DFT results

When rhombohedral ordered Ga1.5Al0.5O3 (space group R-3, #148) is calculated with DFT-r2SCAN, the density is 5.90 g/cm³, the energy above competing phases is 21 meV/atom and the cohesive energy is 5.29 eV/atom. We ran DFT-PBEsol on Ag9Au17Bi (space group Imm2) and found that its density is 16.13 g/cm³, its energy above competing phases is 28 meV/atom and its states at Fermi level is 0.25 per eV per atom. We ran DFT-r2SCAN on tetragonal yttrium iron nickel silicide (YFeNiSi2) (space group I-4m2, #119) and found that its density is 5.73 g/cm³, its energy above competing phases is 10 meV/atom, its cohesive energy is 5.27 eV/atom and its states at Fermi level is 0.55 per eV per atom. We ran HSEsol on Cs7LiPt4Br8Cl16 (space group Cmm2) and found that its density is 4.35 g/cm³ and its energy above competing phases is 19 meV/atom. When monoclinic ordered CaTe0.25S0.75 (space group P2_1/m, #11) is calculated with r²SCAN+rVV10, the density is 3.20 g/cm³, the energy above competing phases is 45 meV/atom and the cohesive energy is 4.87 eV/atom. When orthorhombic cadmium palladium telluride (CdPd2Te6) (space group Pbca, #61) is calculated with r²SCAN+rVV10, the density is 7.60 g/cm³, the energy above competing phases is 80 meV/atom, the cohesive energy is 3.07 eV/atom and the states at Fermi level is 0.48 per eV per atom. When monoclinic Ge1 Hg4 Te5 (space group P2_1, #4) is calculated with r²SCAN+rVV10, the density is 7.15 g/cm³, the energy above competing phases is 67 meV/atom and the cohesive energy is 2.03 eV/atom. When orthorhombic iron cobalt aluminum germanide (FeCo7Al17Ge3) (space group Amm2, #38) is calculated with DFT-r2SCAN, the density is 4.99 g/cm³, the energy above competing phases is 51 meV/atom, the cohesive energy is 4.26 eV/atom and the states at Fermi level is 0.23 per eV per atom. When orthorhombic B2 Mo1 O6 (space group Pnma, #62) is calculated with DFT-r2SCAN, the density is 3.16 g/cm³ and the cohesive energy is 6.19 eV/atom. When cubic BaPt intermetallic (space group Fm-3m, #225) is calculated with DFT-r2SCAN, the density is 8.46 g/cm³, the energy above competing phases is 138 meV/atom and the cohesive energy is 4.60 eV/atom. We ran DFT-r2SCAN on orthorhombic ZrMnAl intermetallic (space group Cmcm, #63) and found that its density is 5.53 g/cm³, its energy above competing phases is -27 meV/atom, its cohesive energy is 4.62 eV/atom and its states at Fermi level is 0.47 per eV per atom. We ran DFT-r2SCAN on orthorhombic nickel rhodium phosphide (Ni2RhP2) (space group Cmcm, #63) and found that its density is 7.06 g/cm³, its cohesive energy is 4.77 eV/atom and its states at Fermi level is 0.548 per eV per atom. When tetragonal FeCo5Ga4 intermetallic (space group P4/mmm, #123) is calculated with DFT-r2SCAN, the density is 8.98 g/cm³, the energy above competing phases is 14 meV/atom, the cohesive energy is 4.17 eV/atom and the states at Fermi level is 0.26 per eV per atom. When rhombohedral C8 Hf4 S5 Zr8 (space group R3m, #160) is calculated with DFT-r2SCAN, the density is 7.45 g/cm³, the energy above competing phases is 65 meV/atom, the cohesive energy is 7.21 eV/atom and the states at Fermi level is 0.31 per eV per atom. We ran DFT-r2SCAN on rhombohedral yttrium iridium oxide (Y6IrO12) (space group R-3, #148) and found that its density is 5.95 g/cm³, its energy above competing phases is -24 meV/atom and its cohesive energy is 6.73 eV/atom. When orthorhombic Ba4 Hf1 Mg2 Mn1 Mo2 O18 Sr2 (space group Immm, #71) is calculated with r²SCAN+U, the density is 6.31 g/cm³. When monoclinic H1 O6 P1 Te1 Zn1 (space group P2_1, #4) is calculated with r²SCAN+D4, the density is 4.63 g/cm³ and the energy above competing phases is 43 meV/atom. When orthorhombic sodium magnesium indium telluride (NaMg2InTe4) (space group Pmn2_1, #31) is calculated with r²SCAN+rVV10, the density is 4.07 g/cm³, the energy above competing phases is 23 meV/atom and the cohesive energy is 3.03 eV/atom. When trigonal hafnium thallium aluminum nitride (Hf8Tl2Al2N5) (space group P-3m1, #164) is calculated with DFT-r2SCAN, the density is 12.23 g/cm³, the energy above competing phases is 62 meV/atom, the cohesive energy is 6.28 eV/atom and the states at Fermi level is 0.25 per eV per atom. When KLa2Au4 (space group I4/mmm) is calculated with DFT-r2SCAN, the density is 9.57 g/cm³, the cohesive energy is 3.91 eV/atom and the states at Fermi level is 0.47 per eV per atom. When Ti8N11 (space group C2/m) is calculated with DFT-r2SCAN, the density is 4.28 g/cm³, the cohesive energy is 6.23 eV/atom and the states at Fermi level is 0.27 per eV per atom. When orthorhombic Li1 N3 Si2 (space group Pbcn, #60) is calculated with DFT-r2SCAN, the density is 2.98 g/cm³, the energy above competing phases is 11 meV/atom and the cohesive energy is 5.52 eV/atom. When monoclinic Bi1 H3 Mg2 O6 (space group Cm, #8) is calculated with r²SCAN+rVV10, the density is 4.92 g/cm³ and the cohesive energy is 4.23 eV/atom. When tetragonal B1 C6 N1 Si8 (space group P-42m, #111) is calculated with DFT-r2SCAN, the density is 3.19 g/cm³ and the cohesive energy is 6.19 eV/atom.